ZnCdMnNbO6 (space group P1), spins alternating (010) planes
functional: HISS
magnetization M: 0.00 μB/atom

trigonal Ba$_3$Mn$_2$FeO$_9$ (space group P3m1)
functional: DFT (r2SCAN)
magnetization M: 0.27 μB/atom

SrMnGe (space group P4/nmm)
functional: DFT (LDA)
magnetization M: 0.66 μB/atom

orthorhombic V$_2$AlB$_2$ (space group Cmmm)
functional: DFT-PBEsol
magnetization M: 0.19 μB/atom

tetragonal MnN (space group I4/mmm)
functional: mBEEF
magnetization M: 0.00 μB/atom

monoclinic Ti$_2$NbTe$_4$ (space group C2/m), +2.25% biaxial strain in the (001) plane
functional: TM
magnetization M: 0.14 μB/atom

tetragonal CrPt$_3$ (space group I4/mmm), spins parallel
functional: AM05
magnetization M: 0.48 μB/atom
measured: CrPt3 (Cu3Au type, Pm-3m): saturation moment per atom 0.545 μB (0 K, ordered state)

CoAu2In2 (space group P3m1)
functional: DFT (r2SCAN)
magnetization M: 0.30 μB/atom